| Crystal | Case | Theory | Mean bond length from Ta to the ligand's carboxyl O [Å] | Mean bond length from Ta to the ligand's amine N [Å] | Mean bond length from Ta to hydroxide [Å] | Number of hydrogen bonds donated to the outer waters | Number of hydrogen bonds accepted from the outer waters |
|---|---|---|---|---|---|---|---|
| neutral complex [Ta(C4H5NO4)(OH)3] in water | octahedral, singlet, ligand bound by 1 amine N and 2 carboxyl O; ligand, in any protonation state: iminodiacetate | B3LYP-D4/C-PCM with 12 explicit outer waters | 2.101 | 2.383 | 1.893 | 3 | 5 |